ordered AlAs0.5P0.5 (P-4m2, tetragonal), uniaxial strain ε = -3% along [001] by GW (G0W0 from PBEsol) -> calculated smallest direct gap 1.765 eV